## Co$_{3}$InSnS$_{2}$ in R$\bar{3}$m, #166, applied [11$\bar{2}$0]–[0001] shear of +0.75%
PBE results
E$_{strained}$ − E$_{unstrained}$: 0.154 meV atom⁻¹
shear stress σ$_{s}$: 0.424 GPa

## BeZn2 in Amm2, +0.5% biaxial strain in the (100) plane
MACE-MPA-0 (machine-learned potential) results
E$_{strained}$ − E$_{unstrained}$: 0.231 meV atom⁻¹
avg. in-plane stress (+ = tension): 0.602 GPa

## ordered CdS$_{0.5}$Se$_{0.5}$ in R3m, #160, +1.5% equibiaxial strain in (0001), other strain components zero
Stillinger-Weber (force field) results
E$_{strained}$ − E$_{unstrained}$: 5.087 meV atom⁻¹
avg. in-plane stress (+ = tension): 2.017 GPa

## Cr4GaAlC2 in P-6m2, -0.5% biaxial strain in the (0001) plane
PET-MAD-S 1.6 (machine-learned potential) results
E$_{strained}$ − E$_{unstrained}$: 0.770 meV atom⁻¹
avg. in-plane stress (+ = tension): -2.281 GPa

## CdZn$_{5}$O$_{6}$ in Cm, #8, -4.5% equibiaxial strain in (010), other strain components zero
CHGNet 0.3.0+D3(BJ) (machine-learned potential) results
E$_{strained}$ − E$_{unstrained}$: 49.34 meV atom⁻¹
avg. in-plane stress (+ = tension): -14.71 GPa

## tetragonal BaTiO$_{3}$, +1.6% equibiaxial strain in (110), other strain components zero
r2SCAN results
E$_{strained}$ − E$_{unstrained}$: 5.638 meV atom⁻¹
avg. in-plane stress (+ = tension): 4.661 GPa

## ScInN2 in P4/mmm, +3% uniaxial strain along [001]
r2SCAN results
E$_{strained}$ − E$_{unstrained}$: 7.325 meV atom⁻¹
uniaxial normal stress (compression negative): 6.222 GPa

## LiFePO4 in Pnma, -0.5% biaxial strain in the (001) plane
PET-OMat-S (machine-learned potential) results
E$_{strained}$ − E$_{unstrained}$: 0.321 meV atom⁻¹
avg. in-plane stress (+ = tension): -0.968 GPa